Simulation summary

formula  symmetry  system  method  remark  result
baddeleyite-type hafnium oxide  -  Lu_Hf, charge +1, spin 1, about C1 symmetry, nucleus: Lu with 7 O at 2.15 to 2.35 Å, part of the defect, 2.35 Å from the atom with the most spin  DFT-HSE06  a lower, rearranged state exists  net spin on the atom (in its Voronoi cell) -0.002 electrons; net s spin on the atom (in its PAW sphere) -0.002 electrons; net p spin on the atom (in its PAW sphere) -0.001 electrons; net d spin on the atom (in its PAW sphere) -0.010 electrons; net f spin on the atom (in its PAW sphere) 0.009 electrons
gallium arsenide  -  O_As-B_Ga pair, charge 0, spin 1/2, about C3v symmetry, nucleus: Ga with 4 As at 2.46 Å, 7.62 Å from the atom with the most spin, mean of 3 alike  DD-PBE0 on HSE06 geometries  this charge is never the stable one  net spin on the atom (in its Voronoi cell) 0.006 electrons
wurtzite AlN  P63mc  Si on Al's site next to Zr on Al's site, charge +1, spin 1/2, about C1 symmetry, nucleus: Al with 4 N at 1.86 to 1.95 Å, 3.27 Å from the atom with the most spin  PBEsol on HSE06 geometries  -  net spin on the atom (in its Voronoi cell) 0.014 electrons
zinc-blende InP  F-43m  Ge on P's site, charge 0, spin 1/2, about C1 symmetry, nucleus: P with 4 In at 2.55 to 2.57 Å, 4.25 Å from the atom with the most spin  r²SCAN on HSE06 geometries  sensitive to the k-mesh  net spin on the atom (in its Voronoi cell) 0.043 electrons
β-Ga2O3  C2/m  Hf on Ga's site next to Mg on Ga's site, charge +1, spin 1/2, on the Ga site with 6 O at a mean 2.00 Å and the Ga site with 6 O at a mean 2.00 Å, about C1 symmetry, nucleus: Mg with 6 O at 1.98 to 2.12 Å, part of the defect, 2.12 Å from the atom with the most spin  DFT-HSE06  -  net spin on the atom (in its Voronoi cell) -0.004 electrons; net s spin on the atom (in its PAW sphere) -0.001 electrons; net p spin on the atom (in its PAW sphere) -0.001 electrons
magnesium oxide  -  Sc_Mg-F_O pair, charge +1, spin 1/2, about C2v symmetry, nucleus: Sc with 5 O at 2.12 to 2.20 Å and 1 F at 2.26 Å, part of the defect and with the most spin  r²SCAN on HSE06 geometries  -  net spin on the atom (in its Voronoi cell) 0.744 electrons
rutile (titanium dioxide)  -  Ni_Ti, charge +1, spin 1/2, about C1 symmetry, nucleus: Ni with 6 O at 1.85 to 1.89 Å, part of the defect, 1.85 Å from the atom with the most spin  DFT-HSE06  this charge is never the stable one; the ground state is unsure  net spin on the atom (in its Voronoi cell) -0.025 electrons; net s spin on the atom (in its PAW sphere) -0.003 electrons; net p spin on the atom (in its PAW sphere) -0.005 electrons; net d spin on the atom (in its PAW sphere) -0.020 electrons
HZO  Pc  Ta_Hf, polar orthorhombic phase, Hf and Zr in alternate (001) planes, charge -1, spin 1, about C1 symmetry, nucleus: Zr with 7 O at 2.05 to 2.33 Å, 3.36 Å from the atom with the most spin  DFT-HSE06  -  net spin on the atom (in its Voronoi cell) 0.039 electrons; net s spin on the atom (in its PAW sphere) 0.002 electrons; net d spin on the atom (in its PAW sphere) 0.029 electrons
sapphire (alumina)  -  Cu_i-N_O pair, charge +1, spin 1/2, about C1 symmetry, nucleus: Cu with 1 N at 1.90 Å, 5 O at 1.96 to 2.05 Å and 2 Al at 2.22 to 2.25 Å, part of the defect and with the most spin  PBEsol on HSE06 geometries  -  net spin on the atom (in its Voronoi cell) 0.500 electrons
monoclinic IGZO  P2/m  Mn_Ga, Ga and Zn ordered in rows, charge -1, spin 5/2, about Cs symmetry, nucleus: Zn with 4 O at 1.93 to 2.01 Å, 3.33 Å from the atom with the most spin, mean of 2 alike  r²SCAN on HSE06 geometries  -  net spin on the atom (in its Voronoi cell) 0.005 electrons
bixbyite yttrium oxide  -  F_O-Ca_Y pair, charge -1, spin 1/2, on the Y site with 6 O at a mean 2.28 Å, about C1 symmetry, nucleus: F with 1 Ca at 2.30 Å and 3 Y at 2.34 to 2.42 Å, part of the defect, 2.34 Å from the atom with the most spin  r²SCAN on HSE06 geometries  -  net spin on the atom (in its Voronoi cell) 0.088 electrons
rutile tin dioxide  P42/mnm  Nb_Sn-Ga_Sn pair, charge +1, spin 1/2, about Cs symmetry, nucleus: Sn with 6 O at 2.05 to 2.09 Å, 4.85 Å from the atom with the most spin, mean of 2 alike  DFT-HSE06  -  net spin on the atom (in its Voronoi cell) 0.000 electrons
gallium nitride  -  N_i-Ge_Ga pair, charge +1, spin 1/2, about C1 symmetry, nucleus: Ge with 4 N at 1.80 to 1.88 Å, part of the defect, 2.66 Å from the atom with the most spin  DD-PBE0 on HSE06 geometries  -  net spin on the atom (in its Voronoi cell) 0.022 electrons
wurtzite ZnO  P63mc  Re on Zn's site, charge +2, spin 3/2, about Cs symmetry, nucleus: Re with 5 O at 1.92 to 2.09 Å, part of the defect and with the most spin  PBEsol on HSE06 geometries  another electronic state than HSE06's  net spin on the atom (in its Voronoi cell) 1.912 electrons
diamond cubic Si  Fd-3m  Pt on Si's site next to Te on Si's site, charge +1, spin 1/2, about Cs symmetry, nucleus: Te with 3 Si at 2.57 Å and 1 Pt at 2.59 Å, part of the defect, 2.59 Å from the atom with the most spin  r²SCAN on HSE06 geometries  -  net spin on the atom (in its Voronoi cell) 0.009 electrons
cubic carbon  Fd-3m  Mo_C, charge 0, spin 1, about Td symmetry, nucleus: C with 3 C at 1.50 Å and 1 Mo at 1.86 Å, 1.86 Å from the atom with the most spin, mean of 4 alike  r²SCAN on HSE06 geometries  -  net spin on the atom (in its Voronoi cell) 0.034 electrons
hexagonal lanthanum oxide  P-3m1  Si_La, charge 0, spin 1/2, about Cs symmetry, nucleus: La with 7 O at 2.37 to 2.84 Å, 3.92 Å from the atom with the most spin  DD-PBE0 on HSE06 geometries  this charge is never the stable one; probably depends on the cell's size  net spin on the atom (in its Voronoi cell) 0.045 electrons
sinoite (disilicon dinitride oxide)  -  N_O-C_N pair, charge -1, spin 1/2, about C1 symmetry, nucleus: Si with 1 O at 1.63 Å, 2 N at 1.73 Å and 1 C at 1.79 Å, 1.79 Å from the atom with the most spin  DFT-HSE06  -  net spin on the atom (in its Voronoi cell) 0.020 electrons; net s spin on the atom (in its PAW sphere) -0.004 electrons; net p spin on the atom (in its PAW sphere) -0.004 electrons; net d spin on the atom (in its PAW sphere) 0.010 electrons
bixbyite indium oxide  Ia-3  Zn_In-Ga_In pair, charge 0, spin 1/2, on the In site with 6 O at a mean 2.18 Å and the In site with 6 O at a mean 2.19 Å, about C1 symmetry, nucleus: In with 6 O at 2.13 to 2.27 Å, 4.83 Å from the atom with the most spin  DD-PBE0 on HSE06 geometries  a lower, rearranged state exists  net spin on the atom (in its Voronoi cell) 0.000 electrons
monoclinic zirconia  P21/c  Mo_Zr, charge +1, spin 1/2, about C1 symmetry, nucleus: Zr with 7 O at 2.05 to 2.27 Å, 3.43 Å from the atom with the most spin  DD-PBE0 on HSE06 geometries  -  net spin on the atom (in its Voronoi cell) 0.006 electrons
zinc-blende SiGe  F-43m  Au_Si, an ordered alloy, charge 0, spin 1/2, about Cs symmetry, nucleus: Si with 4 Ge at 2.35 to 2.40 Å, 4.78 Å from the atom with the most spin  r²SCAN on HSE06 geometries  not the lowest state that a search found; the ground state is unsure; sensitive to the k-mesh  net spin on the atom (in its Voronoi cell) -0.011 electrons
4H-silicon carbide  -  Ga_Si-F_C pair, 4H polytype, charge +1, spin 1/2, on the hexagonal site of Si and the quasi-cubic site of C, about C1 symmetry, nucleus: Si with 4 C at 1.88 to 1.89 Å, 2.91 Å from the atom with the most spin  PBEsol on HSE06 geometries  this charge is never the stable one  net spin on the atom (in its Voronoi cell) 0.021 electrons
β-Si3N4  P63/m  Tc on Si's site, charge +1, spin 1, about Cs symmetry, nucleus: Si with 4 N at 1.72 to 1.73 Å, 3.0 Å from the atom with the most spin, mean of 2 alike  DD-PBE0 on HSE06 geometries  -  net spin on the atom (in its Voronoi cell) 0.011 electrons
gallium phosphide  -  Te_P-O_P pair, charge +1, spin 1/2, about C1 symmetry, nucleus: Ga with 4 P at 2.36 Å, 3.87 Å from the atom with the most spin, the higher in isotropic coupling's size of 2 such  r²SCAN on HSE06 geometries  this charge is never the stable one  net spin on the atom (in its Voronoi cell) 0.022 electrons